Simulation summary

Crystal & Symmetry & System & Functional & Remark & Result \\
\hline
ordered AlSe0.75S0.25 & P3m1 & +3% biaxial strain parallel to (0001) & PBE0@PBE & - & calculated band-gap energy 2.4 eV \\
ordered Ta0.5Nb0.5P & Pmm2 & -1.5% biaxial strain parallel to (010), zero out-of-plane strain & PBEsol & - & density of electronic states g(E) within roughly 0.2 eV on either side of the Fermi level 0.105 states/eV per atom; ΔE vs. the undeformed cell 10.92 meV per atom; half-trace of the in-plane stress tensor (compression negative) -7.487 GPa \\
AlB2-type VB2 & P6/mmm & +1.6% uniaxial strain along [1-100] & r2SCAN & - & minimum optical phonon frequency ω_min at the Γ point (imaginary modes negative) 445.5 cm⁻¹ \\
PrPdInO4 & I4mm & - & r2SCAN & - & density of electronic states g(E) within roughly 0.2 eV on either side of the Fermi level 1.185 states/eV per atom; spin polarization ratio near the Fermi energy 95.09 %; maximum local spin moment 1.673 μ_B \\
La2Ag4MgCd & P4/mmm & - & r2SCAN & - & density of electronic states g(E) within roughly 0.2 eV on either side of the Fermi level 0.936 states/eV per atom \\
NbSSe & - & isolated sheet, under an in-plane biaxial strain of +1% & LDA & - & density of electronic states g(E) within roughly 0.2 eV on either side of the Fermi level 0.920 states/eV per atom \\
Sr2MnO3Cl & P4/nmm & spins ferromagnetic & HSEsol & - & maximum local spin moment 3.607 μ_B \\
BaSrHf2O6 & P4/mmm & -3% biaxial strain parallel to (110) & HSE06@PBE & - & calculated band-gap energy 5.2 eV \\
W2MoN3 & P-6m2 & - & SevenNet-0 (machine-learned potential) & - & cell volume per atom 10 Å³ per atom \\
BaNb2Bi2O11 & R-3m & - & HSE06 & - & calculated lowest direct band-gap energy E_dir 2.159 eV \\
TiMoSe2Te2 & P3m1 & - & r²SCAN+D3(BJ) & - & cell volume per atom 24 Å³ per atom \\
CsRbCu2Hf2N4 & I-42m & +0.5% biaxial strain parallel to (001) & PBE & - & cell volume per atom 20 Å³ per atom \\
AgMnAsS3 & Cc & in the AgHgAsS3 lattice & PBE & doubtful & orientationally averaged effective hole mass (harmonic average) 0.830 m_e \\
monoclinic NaOH & - & - & r2SCAN & - & calculated band-gap energy 3.7 eV \\
YFeO3 & P63/mmc & ferromagnetic configuration & HSEsol & - & maximum local spin moment 4.214 μ_B \\
ordered Bi2Te1.5Se1.5 & - & isolated sheet, under an in-plane biaxial strain of +0.75% & PBE & - & electron band mass 0.10 m_e \\
Na3Mn2F7 & I4/mmm & - & r2SCAN & - & total magnetic moment per atom 0.0 μB per atom \\
Zn3SSeTe & P3m1 & -0.5% biaxial strain parallel to (0001) & MACE-MPA-0 (machine-learned potential) & - & cell volume per atom 24 Å³ per atom \\
ordered Sn0.2Si0.3Ge0.5 & I-4m2 & - & PBEsol & - & cell volume per atom 24 Å³ per atom \\
ordered NiGe0.25Si0.75 & Pm & +2.4% biaxial strain parallel to (001), zero out-of-plane strain & PET-OMat-S (machine-learned potential) & - & ΔE vs. the undeformed cell 15.34 meV per atom; half-trace of the in-plane stress tensor (compression negative) 7.698 GPa \\
LaTaO4 & P-4m2 & - & LDA & - & calculated band-gap energy 1.9 eV \\
CsAlSeTe & Fmmm & -1.5% uniaxial strain parallel to [010] & optB88-vdW & - & orientationally averaged effective hole mass (harmonic average) 0.560 m_e; ΔE vs. the undeformed cell 0.602 meV per atom; stress along the uniaxial loading direction (positive for tension) -0.383 GPa \\
Ag2InCrF7 & Imma & - & r2SCAN & - & total magnetic moment per atom 0.3 μB per atom \\
InH2F & P4/mmm & - & PBEsol & - & density of electronic states g(E) within roughly 0.2 eV on either side of the Fermi level 0.068 states/eV per atom \\
SrSn2Si2 & P-3m1 & +1.5% uniaxial strain parallel to [0001] & PBE & doubtful & density of electronic states g(E) within roughly 0.2 eV on either side of the Fermi level 0.272 states/eV per atom \\
Ga2AsCl & P-6m2 & - & rev-vdW-DF2 & - & ρ_calc 3.385 g cm⁻³; mean NN distance 2.548 Å; cell parameter a 3.998 Å; lattice parameter c 17.71 Å; average distance from the As site to its 3 nearest neighbors 2.398 Å \\
KO3Br & R3m & +4.5% shear strain between [0001] and [11-20] & r2SCAN & - & electron band mass 0.73 m_e \\
Zr2Sn3S5Se5 & P3m1 & - & rev-vdW-DF2 & - & cell volume per atom 24 Å³ per atom \\
Ge2Ga2Se5 & P-3m1 & at a pressure of 4 GPa & rev-vdW-DF2 & - & cell parameter a 3.776 Å; lattice parameter c 15.07 Å; ρ_calc 6.064 g cm⁻³; mean NN distance 2.617 Å; smallest first-neighbour distance of gallium 2.498 Å; distance from gallium to the furthest atom in its first coordination sphere 2.792 Å \\
K3CoF6 & Fm-3m & - & PBE+rVV10L & - & density of electronic states g(E) within roughly 0.2 eV on either side of the Fermi level 0.754 states/eV per atom; spin polarization ratio near the Fermi energy -99.97 %; maximum local spin moment 3.108 μ_B \\
Ru3Al2 & P-6m2 & - & LDA & - & cell volume per atom 15 Å³ per atom \\
ordered SnS0.4Se0.6 & C2/m & - & PBEsol & - & ρ_calc 5.917 g cm⁻³; mean NN distance 2.899 Å; cell parameter a 13.73 Å; unit cell dimension b 4.147 Å; lattice parameter c 10.12 Å; lattice angle β of the conventional cell 119.4 degrees \\